DFT results

We ran M06-SX on Zn4Sn3SiP8 (C2, monoclinic) (remark: doubtful: it includes the strain energy of another functional's geometry) and found that its energy of mixing from ZnSnP2 and ZnSiP2 in the I-42d structure is 12.32 meV/atom.
We ran vdW-DF-cx on Zn2SnSiP4 (C2, monoclinic) (remark: doubtful: it includes the strain energy of another functional's geometry) and found that its energy of mixing from ZnSnP2 and ZnSiP2 in the I-42d structure is 6.938 meV/atom.